Crystal; Space group; Case; Functional; Remark; Result
amorphous oxide with a metal composition of In:Ga:Zn = 1:1:4; -; "Ga atom (with a share of the trapped electrons; neighbours O at 1.81, 1.84 and 1.87 Å; nearest metal In at 2.65 Å; 2.96 Å from the defect) at interstitial H (charge -1; as a hydroxyl; nearest metals Zn at 2.5 Å, Zn at 2.7 Å, Zn at 2.8 Å, Zn at 2.8 Å and Ga at 3.0 Å)"; HSE06 ΔSCF on r2SCAN geometries; "not checked against measurements; a learned potential made the glass; metals trap two of the electrons, and in HSE06 such forms are almost never as stable as charge +1; without the cell's charged background, about 0.2 eV higher per unit of positive charge"; Ga 2p BE shift vs. mean Ga BE of the defect-free film 0.02 eV
CaMgSi2O6 with an amorphous structure; -; reaction Ca-O + H2 → Ca-H + H-O of one molecule with one Ca-O bond, a single representative Ca–O bond, 2.33 Å, whose attacked Ca has 8 O nearest neighbours and whose leaving O has 1 Si, 1 Mg and 2 Ca at angles of 84°, 91° and 140° to it; rev-vdW-DF2 on r2SCAN+rVV10 geometries; "the same calculation in r2SCAN+rVV10 missed its lab check on reaction energies; a learned potential made the glass; other bonds change too; the search is unsure in glasses with a metal"; energy of reaction from the separated gas molecule and glass, negative when energetically favored 1.96 eV
A-type La2O3; -; pair made of an oxygen vacancy and silicon on the lanthanum site (V_{O}–Si_{La}), charge +2, spin 1/2, on the O site with 6 La at a mean 2.73 Å, about Cs symmetry, nucleus: La with 6 O at 2.35 to 2.71 Å, with the most spin; hybrid DFT (HSE06); the isotropic part lacks core polarization; "isotropic hyperfine constant a_iso of ¹³⁹La 258 MHz; lanthanum-139 axial hyperfine parameter b (with A∥ = a + 2b) 32.6 MHz"
the reaction WO2* → WO* + O* on Si-terminated tetragonal WSi2(112) precovered with 16.9 Si per nm²; -; 1.24 nm² cell; harmonic transition-state theory on optB88-vdW//rev-vdW-DF2; "the same calculation in rev-vdW-DF2 missed its lab check on clean surfaces' barriers; the surface itself rearranges; an adsorbed state may be short-lived; the layer has a lower arrangement that the search missed"; "log10 of the forward rate coefficient in s⁻¹ at 200 °C 12.6; log10 of the forward rate coefficient in s⁻¹ at 300 °C 12.6; log10 of the forward rate coefficient in s⁻¹ at 400 °C 12.6"
AlN(10-10) surface with one NH2 bonded to each topmost Al atom and one H to each topmost N atom; -; "reaction N-AlMeCl* + NH2 → N-AlCl(NH2)* + Me (ligand's substitution by a radical; following N-H* + AlMe2Cl → N-AlMeCl* + CH4; the grafted Al is bonded to one N and one NH2 of the surface), simulation box cross-sectional area: 0.93 nm2"; rev-vdW-DF2//r2SCAN+rVV10; "not checked against measurements; no other adsorption site was searched"; ΔE_ads of the pre-reaction complex (negative when bound) -0.21 eV
rutile SnO2; P42/mnm; Na on Sn's site, charge -3; PBEsol (partly with r2SCAN force constants) + T-matrix; "not checked against measurements; the defect's scattering is probably a little low; a charged defect's resonance can depend on the cell's size; the change in the bonds probably reaches beyond the atoms calculated"; minimum resonant phonon-scattering frequency, sharp or broad, from the phase shifts δ(ω) 2.7 THz
monoclinic HfO2; P21/c; In on Hf's site next to Y on Hf's site, charge -1, spin 1/2, about C1 symmetry; hybrid DFT (HSE06); this charge is never the stable one; "total net spin on hafnium atoms -0.03 electrons; total net spin on indium atoms 0.00 electrons; total net spin on oxygen atoms 1.03 electrons; total net spin on yttrium atoms 0.00 electrons"
InGaZnO4 (amorphous, 6.9 surface OH per nm²); -; "C atom (in C4H12N2Sn; bonded to 3 H and N; one of 4 alike) of the adsorbed product of the step O-H* + O-Sn(NMe2)3* → (O)2Sn(NMe2)2* + HNMe2 (earlier: Sn(NMe2)4 binds at O-H and loses NMe2 as HNMe2), adsorbed at an areal density of 0.86/nm²"; r2SCAN ΔSCF on r2SCAN+rVV10 geometries; "not checked against measurements; one small patch, and a learned potential made the glass; the surface is metastable, as it has a lower form; the product may have lower forms"; "C 1s core-level shift (CLS) referenced to C with 3 H and one N as bonded neighbors in the isolated Sn(NMe2)4 molecule -1.02 eV; initial-state contribution to the C 1s core-level shift relative to C bonded to 3 H and N in gas-phase Sn(NMe2)4 -0.24 eV; ΔBE_FS(C 1s) vs. C bonded to 3 H and N in gas-phase Sn(N(CH3)2)4 -0.78 eV"
amorphous ternary oxide containing gallium and zinc in a mole ratio of 1 to 5; -; "O atom (bonded to 3 Zn; to 4 Zn without the defect; 3.16 Å from the defect) at interstitial H (charge -1; as a hydroxyl; nearest metals Zn at 2.4 Å, Zn at 2.5 Å, Zn at 2.5 Å, Zn at 2.6 Å and Ga at 2.8 Å)"; LAK on r2SCAN geometries; "such values missed their lab check; a learned potential made the glass; metals trap two of the electrons, and in HSE06 such forms are almost never as stable as charge +1; includes a lasting rearrangement of the glass"; C_Q(¹⁷O) 3.26 MHz
Cl on O's site in amorphous In-Ga-Zn oxide (In:Ga:Zn = 2:1:2); -; mean over sites; r2SCAN + transition-state theory; "a learned potential made the glass; not checked against measurements; a lower hop is often missed; one hop doesn't show how mobile it is"; "lg of the lowest-barrier Cl migration-hop rate in s⁻¹, charge +1, at 100 °C -6.4; lg of the lowest-barrier Cl migration-hop rate in s⁻¹, charge +1, at 250 °C -1.0; lg of the lowest-barrier Cl migration-hop rate in s⁻¹, charge +1, at 400 °C 2.0"
amorphous ternary oxide containing indium and gallium in a mole ratio of 2 to 1; -; "O atom (bonded to 2 In and 2 Ga; 2.94 Å from the defect) at an O vacancy holding one H (charge +1; as H on metal; the missing O was bonded to 2 In and 2 Ga; nearest metals Ga at 1.8 Å, In at 2.2 Å, Ga at 2.3 Å, In at 2.4 Å and Ga at 3.4 Å)"; HSE06 on r2SCAN geometries; "such values missed their lab check; a learned potential made the glass; the structure isn't a minimum in HSE06; the sign means little, as η is near 1"; C_Q(¹⁷O) 2.59 MHz
the aqueous reaction H3PO4 + Al(OH)2(NHAlF(OH)(H2O))(H2O) → P(O)(OH)2(OAlF(OH)(H2O)) + Al(OH)2(NH2)(H2O); -; undissociated molecules at 1 mol/L in pure water, no explicit solvent; PBE0-D3(BJ)/SMD//B3LYP-D4; checked against only a few measurements; change in Gibbs energy on reaction at 25 °C -64.6 kJ mol⁻¹
clean MgO(100) after replacing O with 2 F at 5.7 nm⁻²; -; recoil ejection of MgF from the surface, outward normal kick, whole MgF moiety with shared ligands, anchored by 1 Mg-O, 3 Mg-F and 2 F-Mg bonds, Mg 0.16 Å below the highest atom, 1.41 nm² cell, 0 K; r2SCAN molecular dynamics; "not checked against measurements; the threshold for a recoil of one of its atoms alone could be quite different"; "recoil ejection threshold 16.4 eV; ratio of threshold recoil energy to frozen-atom removal energy 1.63"
atomic O adsorbed on Rh(211) precovered with 1.7 acac per nm²; -; 1.78 nm² cell, acac: acetylacetonate; optB88-vdW//rev-vdW-DF2; "the same calculation in rev-vdW-DF2 missed its lab check on clean surfaces; the clean surface's cell may differ in width"; E_ads − E_ads(clean surface), positive if weaker -0.03 eV
aqueous conversion of [Te(C4H4O6)(OH)2] (seesaw, singlet, ligand bound by 1 alcohol O and 1 carboxyl O, protonated at alcohol O and carboxyl O) to [Te(C4H4O6)(OH)2(H2O)2] (octahedral, singlet, ligand bound by 1 alcohol O and 1 carboxyl O, protonated at alcohol O and carboxyl O); -; "balanced by liquid water; ligand, in any protonation state: L-tartrate"; PBE0-D3(BJ)/SMD//B3LYP-D4 with no outer waters; not checked against measurements; Gibbs energy change under standard-state conditions at 25 °C 19.0 kJ mol⁻¹
the reaction Mo(acac)3* → Mo(CH3C(O)CC(CH3)O)(acac)2* + H* on Mo(110) precovered with 24.0 B per nm²; -; 1.75 nm² cell, acac: acetylacetonate; RPBE//rev-vdW-DF2; the search may have missed a lower arrangement of the layer; energy of the activated complex relative to the reactant in the gas phase 1.43 eV
rutile GeO2; P42/mnm; N on O's site next to N on O's site, charge +1, spin 1/2, about C1 symmetry, nucleus: Ge with 5 O at 1.87 to 1.89 Å and 1 N at 2.08 Å, 3.11 Å from the atom with the most spin; r2SCAN on HSE06 geometries; "this charge is never the stable one; the isotropic part lacks core polarization"; "a_iso(⁷³Ge) -25.8 MHz; b(⁷³Ge) (hyperfine tensor with A∥ = a + 2b) -1.85 MHz"
amorphous ternary oxide containing gallium and zinc in a mole ratio of 5 to 1; -; "O atom (bonded to 2 Ga and 1 Zn; 3.04 Å from the defect) at an O vacancy with one H 2.9 Å away (charge -1; as H on metal; the missing O was bonded to 3 Ga; the metals nearest to the vacant site are Ga at 1.6 Å, Ga at 1.6 Å, Ga at 2.1 Å, Ga at 3.4 Å and Ga at 3.4 Å)"; DFT (r2SCAN); "not checked against measurements; a learned potential made the glass; metals trap two of the electrons; without the cell's charged background, about 0.2 eV higher per unit of positive charge; with the core hole its sign may differ"; "ΔEB(O 1s, initial state) with respect to the pristine-film O average -0.02 eV; initial-state oxygen 1s core-electron binding energy minus that of the same atom without the defect 0.15 eV"
ZrC; Fm-3m; dissolved Zn, rich limits set by the pure elements or spontaneous vacancies, ignoring other compounds; RPBE on r2SCAN geometries; "the same calculation in r2SCAN missed its lab check; this route is in doubt"; "activation energy for Zr-vacancy-mediated diffusion at equilibrium under Zr-rich conditions, referenced to the most stable site 10.72 eV; equilibrium activation energy Q for diffusion via Zr vacancies in the C-rich limit, measured from its lowest-energy site 8.09 eV"
single Ta adatom at a close-packed step on vicinal Ir(100); -; -; transition-state theory on r2SCAN+rVV10; this method missed its lab check on barriers; "k_hop,down per path (T = 25 °C) 5.9e-27 s⁻¹; k_hop,down per path (T = 100 °C) 3.5e-19 s⁻¹; k_hop,down per path (T = 250 °C) 2.5e-10 s⁻¹; k_hop,down per path (T = 400 °C) 2e-05 s⁻¹"
zinc-blende GaP; F-43m, no. 216; pair made of a gallium vacancy and nitrogen on the phosphorus site (V_{Ga}–N_{P}), charge -1, spin 1, about C3v symmetry, nucleus: P with 4 Ga at 2.36 to 2.37 Å, 3.92 Å from the atom with the most spin, mean of 3 alike; DD-PBE0 on HSE06 geometries; -; Voronoi spin population of the atom 0.032 electrons
amorphous oxide with a metal composition of In:Ga:Zn = 3:1:1; -; O atom (bonded to 1 In, 1 Ga and 2 Zn at 1.88 to 2.22 Å), melt-quench model no. 6, without defects; HSE06 on r2SCAN geometries; "such values missed their lab check; a learned potential made the glass"; C_Q(¹⁷O) 3.09 MHz
monoclinic HfO2(001) between Ti3AlC(001) electrodes; -; "C atom (bonded to 5 Ti at 2.02 to 2.09 Å and 1 Al at 2.07 Å; bonded to the added Al; 2.1 Å into the electrode from the electrode's outer plane) at Al on Ti's site (in the electrode's outer plane) in a stack"; DFT (r2SCAN); "one small model of the interface; the stack's own moments are left out"; ground-state Bader charge of C -2.53 e
Al3Ir; P63/mmc, no. 194; free-standing [2-1-10] NW (diameter 0.85 nm), modeled as a periodic Al12Ir4 cell of 16 atoms; DFT (r2SCAN); "this method missed its lab check on elements' work functions; partly reconstructed from the ideal cut"; electron work function 4.03 eV